{"compound": "ordered Ga₀.₇₅Al₀.₂₅N", "space_group": "I4̄2m, no. 121", "measured": "Ga0.75Al0.25N (alloy, amorphous): optical gap = 4.1 eV (film, from transmission cutoff near 300 nm, UV-visible transmission)", "method": "DFT-HSE06", "computed maximum gap around the Fermi energy [eV]": 3.648, "computed energy gap between occupied and unoccupied states [eV]": 3.648}
{"compound": "HfPt₂NiSi₄", "space_group": "Pm, no. 6", "system": "germanium at the silicon position (next to 2 Ni), site fraction 1/16", "method": "DFT-PBEsol", "substitutional energy [eV]": 0.38}
{"compound": "Cd2Hg3STe4", "space_group": "Cm", "system": "(010) surface, 9.0 Å film", "method": "DFT-r2SCAN", "specific surface energy [J m-2]": 0.18}
{"compound": "Hf4NbC2N3", "space_group": "Cm", "method": "DFT-r2SCAN", "computed band gap [eV]": 0.00}
{"compound": "BaAg2SiSe4", "space_group": "I-42m", "system": "Cd substituting for Ag, 25% Cd", "measured": "undoped BaAg2SiSe4 (tetragonal, I-42m): band gap = 1.83 eV", "method": "DFT-r2SCAN", "computed maximum gap around the Fermi energy [eV]": 0.311, "computed energy gap between occupied and unoccupied states [eV]": 0.000}
{"compound": "Zr₄Cu₃", "space_group": "I4/mmm, no. 139", "method": "DFT-PBEsol", "E_f [eV atom⁻¹]": -0.13}
{"compound": "RbKNaSb (110) surface", "space_group": "F4̄3m, no. 216", "system": "film thickness 14.4 Å", "method": "MS2", "remark": "doubtful: it includes the strain energy of another functional's geometry", "specific surface energy [J m-2]": 0.26}
{"compound": "Ca₂AgN (001) surface", "space_group": "Cmcm, no. 63", "system": "film thickness 7.3 Å", "method": "vdW-DF-C09", "computed band gap [eV]": 0.00}
{"compound": "BaSr₃SeTe₃", "space_group": "Amm2, no. 38", "method": "DFT-r2SCAN", "polycrystalline transverse sound velocity [km s⁻¹]": 2.166, "elastic Debye temperature θ_D [K]": 213.6}
{"compound": "ordered AlP₀.₅As₀.₅", "space_group": "P4̄m2, no. 115", "method": "r2SCAN+D3(BJ)", "computed maximum gap around the Fermi energy [eV]": 1.801, "computed energy gap between occupied and unoccupied states [eV]": 1.801}
{"compound": "h-TiAl₂", "system": "silver at the titanium position, 12.5% Ag doping", "method": "DFT-r2SCAN", "DOS within ~0.4 eV of E_F [states/eV per atom]": 0.432}
{"compound": "ScRu₄Sn₆", "space_group": "I4̄2m, no. 121", "method": "SevenNet-l3i5 (machine-learned potential)", "volume per atom [Å³/atom]": 21.3}
{"compound": "In₃Al₃PSb₅", "space_group": "P3m1, no. 156", "system": "neutral antisite antimony on the indium sublattice (next to 4 Sb), periodic cell with 36 atoms", "method": "SOGGA", "remark": "doubtful", "total spin magnetic moment of the cell [μ_B]": 0.107, "maximum atom-resolved spin moment [μ_B]": 0.017}
{"compound": "InAl₃Sb₃As", "space_group": "P1, no. 1", "method": "DFT-HSE06", "E_f [eV atom⁻¹]": -0.32}
{"compound": "BNbO₄", "space_group": "F4̄3m, no. 216", "method": "SevenNet-l3i5 (machine-learned potential)", "polycrystalline longitudinal sound velocity [km s⁻¹]": 8.150, "polycrystalline transverse sound velocity [km s⁻¹]": 3.359, "elastic Debye temperature θ_D [K]": 425.9}
{"compound": "PbSnSSe (010) surface", "space_group": "Cm, no. 8", "system": "film thickness 6.3 Å", "method": "DFT-r2SCAN", "ionization potential [eV]": 4.95}
{"compound": "TiVO₃", "space_group": "R3̄, no. 148", "system": "cobalt at the titanium position, site fraction 1/8", "method": "DFT-r2SCAN", "total spin magnetic moment of the cell [μ_B]": 3, "maximum atom-resolved spin moment [μ_B]": 2.236}
{"compound": "Mg₂Pt₃Ga₂", "space_group": "R3̄m, no. 166", "system": "aluminum at the gallium position, site fraction 1/14", "method": "TM", "DOS within ~0.4 eV of E_F [states/eV per atom]": 0.245}
{"compound": "Sc₅CN₄ (100) surface", "space_group": "I4/m, no. 87", "system": "film thickness 10.7 Å", "method": "DFT-PBEsol", "DOS within ~0.2 eV of E_F [states/eV per atom]": 0.318}
{"compound": "TiAlPt10P2", "space_group": "I4/mmm", "method": "mBEEF", "volume per atom [Å³/atom]": 14.5}
{"compound": "CsHSe", "space_group": "R3m, no. 160", "system": "antimony at the selenium position, site fraction 1/16", "method": "DFT-HSE06", "computed maximum gap around the Fermi energy [eV]": 1.460, "computed energy gap between occupied and unoccupied states [eV]": 1.089, "total spin magnetic moment of the cell [μ_B]": 1}
{"compound": "Y3FeAg", "system": "(010) film, about 8 Å thick (on the ordered crystal's own axes), with Cu for the outermost Ag", "method": "DFT-HSE06", "remark": "doubtful", "E_vac − E_F [eV]": 2.89}
{"compound": "spinel zinc gallate", "system": "arsenic at the oxygen position, site fraction 1/16", "method": "DFT-PBEsol", "substitutional energy [eV]": 6.80}
{"compound": "Ag₂CuSnS₄", "space_group": "I4̄, no. 82", "method": "DFT-r2SCAN", "DOS within ~0.4 eV of E_F [states/eV per atom]": 0.569}